CdHg3Se3Te (space group Amm2, no. 38) was studied in revTPSS, where its formation energy from the elements equals -0.22 eV/atom.